Simulation summary

Formula; Symmetry; Functional; Remark; Largest local moment [μ_B]; Spontaneous magnetization [T]; Modulus of the electron spin polarization P(EF) [%]; min(E_non-FM) − EFM [meV per magnetic atom]
ScZr₂Co₃Sb₃; Imm2; r2SCAN; the magnetic order is undecided; 0.29; 0.05; 56; 1